Compound	System	Functional	Remark	Mean energy of the second-lowest majority-spin Nb d level in the conduction band (above the valence band edge) [eV]	Bottom of the second-lowest majority-spin Nb d level in the conduction band (above the valence band edge) [eV]	Top of the second-lowest majority-spin Nb d level in the conduction band (above the valence band edge) [eV]	Filling of the second-lowest majority-spin Nb d level in the conduction band [%]	Share on Nb of the second-lowest majority-spin Nb d level in the conduction band [%]
heavily niobium-doped ZnO (P63mc, 6.25% of the zinc replaced, 2.6×10²¹ dopant atoms/cm³)	periodic array of neutral dopants, at the undoped r2SCAN lattice, no spin-orbit coupling	TASK on r2SCAN geometries	not checked against measurements	4.53	4.30	4.77	0.0	54